Simulation summary

With transition-state theory on PBE0-D3(BJ) with Lindemann falloff, we obtain for the gas-phase reaction Ta((CH3)3CN)(N(CH3)2)3 → Ta((CH3)3CN)(CH3NCH2)(N(CH3)2) + HN(CH3)2 (remark: the same calculation in ωB97M-V missed its lab check on main-group rates; the saddle lies below the separated products) an upper bound on the rate constant as log10(k/s⁻¹), 300 °C, 100 Pa N₂ of -4.4.